M-phase (P21/c) ZrO2 (001) film with 6 layers of metal ions and vacuum on both sides, O → NH substitution, 1 per 27 Å² on each side by r2SCAN+rVV10 (remark: not checked against measurements) => mean QTAIM charge of the cations in cation plane 1 from the surface (top and bottom averaged) 2.57 e, mean QTAIM charge of the cations in cation plane 2 from the surface (top and bottom averaged) 2.67 e, mean QTAIM charge of the cations in cation plane 3 from the surface (top and bottom averaged) 2.67 e
free-standing (112) slab of tetragonal (P42/nmc) Hf0.5Zr0.5O2 with 8 cation layers, Miller indices referred to a 3.6 × 3.6 × 5.2 Å cell, alternating Hf and Zr planes, under -3% biaxial strain, clean surfaces by r2SCAN+rVV10 (remark: not checked against measurements; the film left that phase as it relaxed, and what it became depends on the search) => mean QTAIM charge of the cations in cation plane 1 from the surface (top and bottom averaged) 2.60 e, mean QTAIM charge of the cations in cation plane 2 from the surface (top and bottom averaged) 2.64 e, mean QTAIM charge of the cations in cation plane 3 from the surface (top and bottom averaged) 2.67 e, mean QTAIM charge of the cations in cation plane 4 from the surface (top and bottom averaged) 2.67 e
free-standing (100) slab of tetragonal (P42/nmc) HfO2 with 8 cation layers, planes indexed in a 3.6 Å × 3.6 Å × 5.2 Å cell, peroxide-type O adatom coverage of 3 per 37 Å² cell on each face by r2SCAN+rVV10 (remark: not checked against measurements; it may have no barrier to the lower form; only metastable) => mean Bader charge of the cations in cation layer 1 from the higher-vacuum-level face 2.61 e, mean Bader charge of the cations in cation layer 2 from the higher-vacuum-level face 2.68 e, mean Bader charge of the cations in cation layer 3 from the higher-vacuum-level face 2.68 e, mean Bader charge of the cations in cation layer 4 from the higher-vacuum-level face 2.68 e, mean Bader charge of the cations in cation layer 5 from the higher-vacuum-level face 2.68 e, mean Bader charge of the cations in cation layer 6 from the higher-vacuum-level face 2.68 e
free-standing slab model of the anatase (I41/amd) TiO2 (101) surface containing 4 cation layers, 2 × (NH in place of O) per 39 Å² on each face, 2×1 supercell by r2SCAN+rVV10 (remark: not checked against measurements) => mean QTAIM charge of the cations in cation plane 1 from the surface (top and bottom averaged) 2.26 e, mean QTAIM charge of the cations in cation plane 2 from the surface (top and bottom averaged) 2.34 e
free-standing (0001) film of 10 cation layers cut from layered hexagonal (P63/mmc) ZnO, indexed with a = 3.4 Å, b = 3.4 Å, c = 4.4 Å, no adsorbates by r2SCAN+rVV10 (remark: not checked against measurements) => mean QTAIM charge of the cations in cation plane 1 from the surface (top and bottom averaged) 1.27 e, mean QTAIM charge of the cations in cation plane 2 from the surface (top and bottom averaged) 1.29 e, mean QTAIM charge of the cations in cation plane 3 from the surface (top and bottom averaged) 1.29 e, mean QTAIM charge of the cations in cation plane 4 from the surface (top and bottom averaged) 1.29 e, mean QTAIM charge of the cations in cation plane 5 from the surface (top and bottom averaged) 1.29 e